Computed values

The reaction Si-H* + Hf(NEtMe)4 → Si-Hf(NEtMe)3* + HNEtMe (Hf(NEtMe)4 = tetrakis(ethylmethylamido)hafnium) on H-terminated 4H-SiC(0001) (one H per surface Si atom) (supercell area 1.56 nm², p_gas = 10 Pa) was studied in transition-state theory on ωB97M-V//r2SCAN+rVV10 (remark: r2SCAN+rVV10 missed its lab check on sticking probabilities; a lower path may exist; on the hexagonally stacked one of this polytype's two terraces; the saddle may be that of another motion), where its Arrhenius activation energy of the reaction from the adsorbed state (250 °C) equals 1.70 eV, its log10 of the rate constant of the reaction from the adsorbed state in s⁻¹ (250 °C) equals -6.3, its log10 of the reverse rate constant in s⁻¹ (250 °C) equals 2.2 and its log10 of the reaction probability per collision (250 °C) equals -18.4. Within rev-vdW-DF2//r2SCAN+rVV10, the reaction [C2H3O2]* + Ru(EtCp)(NC4H4) → EtCp* + [C2H3O2]Ru(NC4H4)* (Ru(EtCp)(NC4H4) = (ethylcyclopentadienyl)(pyrrolyl)ruthenium) at a full inhibitor layer of acetic acid (bound by AcOH → C2H3O2* + ½ H2; 5.6 per nm²) on pristine TiN(100) (1.78 nm² supercell) (remark: not checked against measurements; from a constrained structure, not a true saddle) is found to have a transition-state energy (relative to the separated reactants) of 4.90 eV.